DFT results

compound	symmetry	functional	mean distance d_avg of the 8 nearest atoms from the Cu site [Å]
Co1 Cu1	C2/m, No. 12	DFT (PBE)	2.535